In2TeS, 2D form | LAK (remark: doubtful) | ionization energy: 5.8 eV
monoclinic In2Si2O7 (indium disilicate) in #12, (110) facet, 15.7 Å film | PBE | ionization energy: 7.2 eV
Cd2ZnTe3 in P3m1, (11-20) surface, 4.6 Å film | LDA | ionization energy: 5.6 eV
galena (lead sulfide), (001) facet, 17.7 Å film | HSE06 | ionization energy: 4.7 eV [experiment: PbS (Fm-3m): ionisation energy 5 eV (photoemission threshold)]
V4GaS8 in F-43m, (001) surface, 4.9 Å film | r2SCAN (remark: doubtful) | ionization energy: 5.5 eV
GaS (gallium(II) sulfide), Te dopant on a S site in a sheet, 1 in 18 | LDA (remark: doubtful) | ionization energy: 6.1 eV
(110)-oriented tetragonal GeSiC2 surface in #122, 7.9 Å film, hydrogen-capped | HSE06@PBE | ionization energy: 5.4 eV
Pb4SnSeTe4 in R3m, (11-20) surface, 6.9 Å film | PBE | ionization energy: 4.5 eV